DFT results

## isolated Mo adatom on Ru(0001) whose top layer contains Zn at a fraction of 1/4
GGA-PBEsol results
remark: the same calculation in r2SCAN+rVV10 missed its lab check on metal adatoms; the added element's arrangement is assumed
adatom adsorption energy, E_ads = E(slab+atom) − E(slab) − E(atom): -6.276 eV